Computed values

BaIrAl3 (#74) by DFT (r2SCAN) => ΔH_f -0.64 eV per atom
Sc4InSbN2 (#187) by DFT (r2SCAN) => ΔH_f -1.37 eV per atom
Y2In2AlSn3 (#47) by DFT (r2SCAN) => ΔH_f -0.43 eV per atom
RbHgBrCl2 (#63) by r2SCAN+rVV10 => ΔH_f -1.33 eV per atom
HfTaGe (I4/mmm) by DFT (r2SCAN) => ΔH_f -0.63 eV per atom
Y2Cu3Zn4Al (#115) by DFT (r2SCAN) => ΔH_f -0.32 eV per atom
Sr5Al9 (R-3m) by DFT (r2SCAN) => ΔH_f -0.30 eV per atom
Zr2Ni2InSb (I-42d) by DFT (r2SCAN) => ΔH_f -0.72 eV per atom
ordered TiCo2Ga0.5Al0.5 (#123) by DFT (r2SCAN) => ΔH_f -0.56 eV per atom
Y8Ge3Te3Se (#166) by r2SCAN+rVV10 => ΔH_f -1.39 eV per atom
Cs3Tl2Br9 (#164) by r2SCAN+rVV10 => ΔH_f -1.28 eV per atom
Ag2InGa6 (C2/m) by DFT (r2SCAN) => ΔH_f 0.08 eV per atom
FeP4O12 (#4) by r2SCAN+U => ΔH_f -2.12 eV per atom
NbNi4Pd (#216) by DFT (r2SCAN) => ΔH_f -0.28 eV per atom
Sc2Rh2Al (#71) by DFT (r2SCAN) => ΔH_f -0.96 eV per atom
TaNbSn (I4mm) by DFT (r2SCAN) => ΔH_f -0.11 eV per atom
Cs4La3PuO8 (#166) by DFT (r2SCAN) => ΔH_f -2.75 eV per atom
Li8Sb2Po (#71) by DFT (r2SCAN) => ΔH_f -0.80 eV per atom
Gd2CoPo2O6(SO4)2 (#2) by r2SCAN+U => ΔH_f -2.08 eV per atom
Rb2Ni3RhF12 (R-3m) by r2SCAN+U => ΔH_f -2.34 eV per atom
Nb2Ni9Ga (#123) by DFT (r2SCAN) => ΔH_f -0.25 eV per atom
C10H12N2O5 (P21) by r2SCAN+rVV10 => ΔH_f -0.37 eV per atom
GdNiIn (#189) by DFT (r2SCAN) => ΔH_f -0.51 eV per atom
Fe3Pd12Zn (P4/mmm) by DFT (r2SCAN) => ΔH_f -0.20 eV per atom
Ta3Nb4Ru (#123) by DFT (r2SCAN) => ΔH_f -0.12 eV per atom
Sc2Zn3Ga (#25) by DFT (r2SCAN) => ΔH_f -0.49 eV per atom
C5H5CuN3O5 (#62) by r2SCAN+rVV10 => ΔH_f -0.31 eV per atom
FeAm3O6 (Cmc21) by r2SCAN+U => ΔH_f -2.94 eV per atom
FeNb2S6 (#12) by r2SCAN+rVV10 => ΔH_f -0.93 eV per atom
Tl2U3Se6 (#12) by r2SCAN+rVV10 => ΔH_f -1.28 eV per atom
Rb2HgPdI6 (#139) by r2SCAN+rVV10 => ΔH_f -0.84 eV per atom
Cd2SbBr (#122) by r2SCAN+rVV10 => ΔH_f -0.36 eV per atom